Simulation summary

formula & space group & system & functional & calculated energy band gap [eV] \\
\hline
He & Fm-3m & at 4 GPa & r²SCAN+rVV10 & 19.53 \\